Calculated properties

Ru3Sb (1 1 1) in No. 221, 4.5 Å film by r2SCAN -> density of states within about 0.2 eV of the Fermi energy 1.500 states/eV per atom
TaMo4, (0001) slab, about 14 Å thick ({111} on the underlying cubic axes), with Re for the outermost Mo by PBEsol (remark: doubtful) -> density of states within about 0.2 eV of the Fermi energy 0.706 states/eV per atom
Fe2O3 (diiron trioxide) in No. 167 by AM05 -> density of states within about 0.2 eV of the Fermi energy 0.849 states/eV per atom, spin polarisation of the electronic states near the Fermi level -90.76 %, maximum local spin moment 0.943 μ_B; vs experimental value: ordered moment = 5 μB (α, corundum, for Fe)
NaTh3 in Pm-3m, (111) surface, 5.7 Å film by r2SCAN+SOC -> density of states within about 0.2 eV of the Fermi energy 1.528 states/eV per atom
SrIn2 in P63/mmc, (10-11) surface, 7.6 Å film by PBE -> density of states within about 0.2 eV of the Fermi energy 0.809 states/eV per atom
NiGe (nickel monogermanide), (100) slab, about 8 Å thick, with Si for the outermost Ge by PBE -> density of states within about 0.2 eV of the Fermi energy 0.527 states/eV per atom
CaPd2As2 (1 0 0) in No. 139, 8.6 Å film by r2SCAN (remark: doubtful) -> density of states within about 0.2 eV of the Fermi energy 0.414 states/eV per atom
ordered Zr0.5Ti0.5Si in No. 26 by optB88-vdW -> density of states within about 0.2 eV of the Fermi energy 0.310 states/eV per atom
AlBSb2 (11-20) in No. 160, 6.0 Å film by r2SCAN -> density of states within about 0.2 eV of the Fermi energy 0.185 states/eV per atom
RuNiAl3 in I4mm, (100) surface, 10.7 Å film by PBEsol -> density of states within about 0.2 eV of the Fermi energy 0.467 states/eV per atom
Pt2AgZn (1 1 0) in No. 123, 8.1 Å film by PBE -> density of states within about 0.2 eV of the Fermi energy 0.470 states/eV per atom
Ti4CrFe2Ni (11-20) in No. 160, 8.5 Å film by r2SCAN+rVV10 (remark: doubtful) -> density of states within about 0.2 eV of the Fermi energy 1.025 states/eV per atom
PdNi (10-10) in No. 166, 4.7 Å film by PBE -> density of states within about 0.2 eV of the Fermi energy 1.696 states/eV per atom, spin polarisation of the electronic states near the Fermi level -75.53 %, maximum local spin moment 0.910 μ_B
CaCuP in P63/mmc by PBE (remark: doubtful) -> density of states within about 0.2 eV of the Fermi energy 0.083 states/eV per atom
InLiO in P4/mmm, (110) surface, 4.3 Å film by PW91 -> density of states within about 0.2 eV of the Fermi energy 0.212 states/eV per atom
TiSnS4 in No. 10 by vdW-DF -> density of states within about 0.2 eV of the Fermi energy 0.182 states/eV per atom
PdInSn (11-20) in No. 156, 6.8 Å film by revPBE (remark: doubtful) -> density of states within about 0.2 eV of the Fermi energy 0.478 states/eV per atom
NiSi2 (nickel disilicide), (111) slab, about 12 Å thick, with Cu for the outermost Si by PBE -> density of states within about 0.2 eV of the Fermi energy 0.331 states/eV per atom
MnAs (manganese monoarsenide) in No. 62, (0 0 1) surface, 6.0 Å film by rev-vdW-DF2 -> density of states within about 0.2 eV of the Fermi energy 0.803 states/eV per atom, spin polarisation of the electronic states near the Fermi level -31.65 %, maximum local spin moment 2.752 μ_B
rock salt scandium(III) nitride (1 1 0), 11.1 Å film by LDA -> density of states within about 0.2 eV of the Fermi energy 0.076 states/eV per atom
Ti2MoAl (1 1 0) in No. 225, 6.7 Å film by LDA -> density of states within about 0.2 eV of the Fermi energy 1.086 states/eV per atom
fct PtFe (1 1 0), 9.5 Å film by PBE -> density of states within about 0.2 eV of the Fermi energy 0.877 states/eV per atom, spin polarisation of the electronic states near the Fermi level -47.94 %, maximum local spin moment 3.102 μ_B
PtNiGe (1 0 0) in No. 59, 5.6 Å film by PBEsol -> density of states within about 0.2 eV of the Fermi energy 0.578 states/eV per atom
W in Im-3m, (110) surface, 13.5 Å film by PBEsol -> density of states within about 0.2 eV of the Fermi energy 0.616 states/eV per atom
Al3Ni2, (0001) film, about 10 Å thick, with Pt for the outermost Al by PBEsol -> density of states within about 0.2 eV of the Fermi energy 0.524 states/eV per atom
Ti2NbN3 (0 1 0) in No. 71, 4.3 Å film by PBE -> density of states within about 0.2 eV of the Fermi energy 0.593 states/eV per atom
RuNiAl2 (1 1 0) in No. 123, 8.4 Å film by LDA -> density of states within about 0.2 eV of the Fermi energy 0.541 states/eV per atom
ordered Ba0.5Sr0.5Si2 in No. 119 by PBEsol -> density of states within about 0.2 eV of the Fermi energy 0.293 states/eV per atom
Ir2P, (111) film, about 10 Å thick, with Ni for the outermost Ir by r2SCAN -> density of states within about 0.2 eV of the Fermi energy 0.374 states/eV per atom
ordered Hf0.5Ti0.5Si in No. 11 by r2SCAN -> density of states within about 0.2 eV of the Fermi energy 0.253 states/eV per atom
FeB-type hafnium monosilicide in No. 62 by AM05 -> density of states within about 0.2 eV of the Fermi energy 0.226 states/eV per atom
CuO (copper monoxide), (101) slab, about 8 Å thick, with Se for the outermost O by r2SCAN -> density of states within about 0.2 eV of the Fermi energy 0.323 states/eV per atom, spin polarisation of the electronic states near the Fermi level -3.24 %, maximum local spin moment 0.481 μ_B